{"formula": "TaSbO5", "sg": "Pm", "xc": "AM05", "effective mass of electrons [m0]": 0.48}
{"formula": "La4O4SSe", "sg": "P2/m", "case": "(001) plane strained biaxially by +2.4%", "xc": "DFT-PBE", "effective mass of electrons [m0]": 1.01}